Computed values

Crystal & Symmetry & Theory & Distance to the convex hull [meV/atom] & Cohesive energy [eV atom⁻¹] & ρ [g/cm3] & Heat of formation with spin-orbit effects included [eV atom⁻¹] \\
\hline
In₂HgSe₃ & C2/m & r2SCAN+rVV10 & 56 & 2.86 & 5.91 & -0.507 \\